Crystal  Method  Remark  Theoretical electronic band gap of the insulating layer [eV]
a-Ti0.7Ta0.3O2.15–4H-SiC interface  dielectric-dependent PBE0  a learned potential made the glass  4.88